compound; symmetry; theory; remark; ratio of electrical conductivity to relaxation time along the highest-conductivity axis at 300 K without doping [×10¹⁸ per Ω m s]; ratio of electrical conductivity to relaxation time along the highest-conductivity axis at 600 K without doping [×10¹⁸ per Ω m s]; ratio of electrical conductivity to relaxation time along the highest-conductivity axis at 900 K without doping [×10¹⁸ per Ω m s]; second-largest principal value of intrinsic σ/τ at 300 K [×10¹⁸ per Ω m s]; second-largest principal value of intrinsic σ/τ at 600 K [×10¹⁸ per Ω m s]; second-largest principal value of intrinsic σ/τ at 900 K [×10¹⁸ per Ω m s]
bismuth diselenide; C2/m; r2SCAN + SOC; The undoped crystal's own electrons and holes change the coefficient by 10 μV/K or more up to 10¹⁹ per cm³ at 600 K and up to 10²⁰ at 900 K, and the second set's often at heavier doping and lower temperature too. Those values, of which some even have their sign reversed, hang on the gap, and on giving electrons and holes the same relaxation time. r2SCAN usually makes a gap too narrow. HSE06 gives these bands a gap of 0.45 eV; 0.010; 0.49; 2.1; 0.0062; 0.35; 1.7